Calculated properties

| Formula | Symmetry | System | Method | Result |
|---|---|---|---|---|
| CsCuThSe3 | Cmcm, No. 63 | - | DD-r²SCANH with spin-orbit coupling | DD-r2SCANH minimum direct gap minus fundamental gap 0.05 eV |
| KFeAs2 | P21/m, No. 11 | - | GGA-PBE | density ρ 4.22 g/cm3; energy relative to the most stable decomposition products 71 meV/atom; cohesive energy of the solid 3.21 eV/atom; D(EF) 0.66 per eV per atom |
| Tl2Cd2Te3 | P-4m2, No. 115 | - | r²SCAN | average volume per atom 35.1 Å^3/atom |
| K2PdBr2Cl2 | C2 | - | r²SCAN+rVV10 | average volume per atom 29.8 Å^3/atom |
| CaRu2Os2B4 | P-4m2, No. 115 | - | GGA-PBE | G-modulus 76 GPa; modulus of elasticity 205 GPa |
| SrLuCuFeO5 | P4mm, No. 99 | double counting: fixed, kelvin: 600 | PBEsol+DMFT at 600 K with a fixed double counting | DMFT magnetic-ion character of the band-edge states (lesser of the two edge values, 0 if there is no gap or a broad band defines it) 0.0 % |
| Mg6Ni7Al16 | Fm-3m, No. 225 | - | r²SCAN | density ρ 3.84 g/cm3; energy relative to the most stable decomposition products -5 meV/atom; cohesive energy of the solid 3.86 eV/atom; D(EF) 0.29 per eV per atom |
| SrYbGa4 | P6/mmm, No. 191 | - | r²SCAN | density ρ 6.36 g/cm3; energy relative to the most stable decomposition products 28 meV/atom; cohesive energy of the solid 3.14 eV/atom; D(EF) 1.01 per eV per atom |
| GdPdPt4 | F-43m, No. 216 | - | r²SCAN | density ρ 16.45 g/cm3; energy relative to the most stable decomposition products -32 meV/atom; cohesive energy of the solid 5.88 eV/atom; D(EF) 0.54 per eV per atom |
| LiCuGe | P4/nmm | - | r²SCAN | net magnetic moment μ 0.00 Bohr magnetons per atom |
| Sr2VWO6 | I4/m, No. 87 | - | r²SCAN+rVV10 | heat of formation -2.98 eV/atom |
| La3HfGe2As3 | P63/mcm, No. 193 | - | r²SCAN | G-modulus 32 GPa; modulus of elasticity 83 GPa |